Calculated properties

When the (10-10) facet of hexagonal In5PtY3 (P-62m) (6.4 Å thick film) is calculated with HSEsol (remark: doubtful), the density of states within about 0.2 eV of the Fermi level is 0.673 states/eV per atom. We ran PBEsol on the (1 1 0) facet of tetragonal CuPt5W4 (P4/mmm) (7.7 Å thick film) and found that its density of states within about 0.2 eV of the Fermi level is 0.729 states/eV per atom. We ran PBEsol on the (10-10) surface of MgCu5 (R32) (7.8 Å film) and found that its density of states within about 0.2 eV of the Fermi level is 0.336 states/eV per atom. We ran PBEsol on the (11-20) surface of Fe2CoNi (R3m) (3.7 Å film) and found that its density of states within about 0.2 eV of the Fermi level is 1.281 states/eV per atom, its spin polarisation near the Fermi level is -70.97 % and its largest spin moment on one atom is 2.877 μB. When the (1 0 1) facet of tetragonal Zn5Sc4Ca (P4/mmm) (9.9 Å thick film) is calculated with HISS, the density of states within about 0.2 eV of the Fermi level is 0.557 states/eV per atom. When the (001) surface of LaFeAl4 (Pmma) (13.8 Å film) is calculated with HSE06, the density of states within about 0.2 eV of the Fermi level is 0.422 states/eV per atom. When a (11-20)-oriented film of GaNi2Y (roughly 12 angstroms thick, using the ordered phase's crystallographic axes, outermost gallium atoms replaced by tin) is calculated with vdW-DF-cx, the density of states within about 0.2 eV of the Fermi level is 0.694 states/eV per atom. We ran HISS on the (1 0 0) facet of monoclinic Al3Sc2Ge2 (C2/m) (4.8 Å thick film) and found that its density of states within about 0.2 eV of the Fermi level is 0.290 states/eV per atom. When the (1 0 0) facet of tetragonal IrMnSrP2 (I-4m2) (3.9 Å thick film) is calculated with r2SCAN+SOC, the density of states within about 0.2 eV of the Fermi level is 0.409 states/eV per atom, the largest spin moment on one atom is 3.725 μB and the largest orbital moment on one atom, in size is 0.045 μB. We ran LDA on the (1 0 0) facet of orthorhombic GaZr3O (Cmcm) (6.9 Å thick film) and found that its density of states within about 0.2 eV of the Fermi level is 0.817 states/eV per atom. When hexagonal ZrYB4 (P6/mmm) is calculated with HSEsol, the density of states within about 0.2 eV of the Fermi level is 0.190 states/eV per atom. When the (1 1 0) facet of cubic Co2MnTa (Fm-3m) (8.3 Å thick film) is calculated with r2SCAN+rVV10, the density of states within about 0.2 eV of the Fermi level is 0.643 states/eV per atom, the spin polarisation near the Fermi level is -13.46 % and the largest spin moment on one atom is 3.875 μB. When a (010)-oriented film of In2ZnBa5 (≈7-Å-thick layer, indices in the ordered crystal's lattice basis) is calculated with WC, the density of states within about 0.2 eV of the Fermi level is 0.845 states/eV per atom. When the (1 0 1) facet of tetragonal MnRbP (P4/nmm) (14.5 Å thick film) is calculated with PBEsol, the density of states within about 0.2 eV of the Fermi level is 0.677 states/eV per atom and the largest spin moment on one atom is 2.560 μB. When the (11-20) facet of trigonal Y3AsS2 (P-3m1) (5.9 Å thick film) is calculated with r2SCAN+SOC, the density of states within about 0.2 eV of the Fermi level is 0.335 states/eV per atom. When the (0 0 1) facet of orthorhombic Ru2WTa3 (Imma) (6.7 Å thick film) is calculated with PBEsol, the density of states within about 0.2 eV of the Fermi level is 0.994 states/eV per atom. We ran PBEsol on the (0 1 0) facet of orthorhombic MoW2Ta3 (Cmmm) (6.8 Å thick film) and found that its density of states within about 0.2 eV of the Fermi level is 0.993 states/eV per atom. We ran r2SCAN+SOC on the (1 1 0) facet of tetragonal Zr3HfN4 (P4/mmm) (4.5 Å thick film) (remark: doubtful) and found that its density of states within about 0.2 eV of the Fermi level is 0.379 states/eV per atom. When the (11-20) facet of trigonal NiRu3Mo2 (P3m1) (6.8 Å thick film) is calculated with r2SCAN, the density of states within about 0.2 eV of the Fermi level is 1.186 states/eV per atom. We ran HSE06 on a (001)-oriented film of Sn2Cu (slab thickness of about 12 Å) and found that its density of states within about 0.2 eV of the Fermi level is 0.386 states/eV per atom. When the (1 1 0) facet of tetragonal Ni3Co2 (I4/mmm) (6.9 Å thick film) is calculated with PBEsol, the density of states within about 0.2 eV of the Fermi level is 1.236 states/eV per atom, the spin polarisation near the Fermi level is -73.71 % and the largest spin moment on one atom is 1.908 μB. When the (10-10) facet of trigonal PtRh2Mn3 (P-3m1) (3.7 Å thick film) is calculated with PBEsol, the density of states within about 0.2 eV of the Fermi level is 1.282 states/eV per atom, the spin polarisation near the Fermi level is 27.73 % and the largest spin moment on one atom is 4.033 μB. When a (110)-oriented film of Au4ScCa (thickness ~10 Å, Ag replacing the outermost Au atoms) is calculated with vdW-DF, the density of states within about 0.2 eV of the Fermi level is 0.620 states/eV per atom. We ran optB86b-vdW on tetragonal InNb3 (P4/mmm) and found that its density of states within about 0.2 eV of the Fermi level is 0.656 states/eV per atom.